an isolated pair of neutral S and Cr atoms, lowest electronic state found, relative to the separate atoms by scalar-relativistic r2SCAN (remark: not checked against measurements) -> V(r = 1.8 Å) -2.387 eV, V(r = 2 Å) -3.313 eV
the gas-phase dissociative ionization e⁻ + InCl(NEtMe) → InCl + NEtMe⁺ (rearranged) + 2 e⁻ by ωB97M-V//ωB97X-D3(BJ) (remark: not checked against measurements) -> thermochemical threshold Eth(0 K) 5.70 eV